Simulation summary

* reactant complex of the gas-phase protolysis Mo((CH3)3CN)2Cl2 + HCOOH → Mo((CH3)3CN)2(HCOO)Cl + HCl, multiplicity = 1: ωB97X-D3(BJ) H–Cl distance (bond formed in the reaction) 2.07 angstrom, bond order (Mayer) of the H–Cl bond formed on going from reactants to products 0.14